Q: What does MACE-MPA-0 (machine-learned potential) give for TaYN2O (Pmc21)?
A: The Voigt–Reuss–Hill shear modulus is 79.14 GPa, the isotropic Young's modulus in the Voigt–Reuss–Hill (VRH) scheme is 203.9 GPa, the Poisson's ratio (Voigt–Reuss–Hill average) is 0.288, the v_L (polycrystal) is 5.738 km s⁻¹, the transverse acoustic velocity v_T in polycrystalline form is 3.130 km s⁻¹ and the Debye characteristic temperature from elastic data is 443.1 K.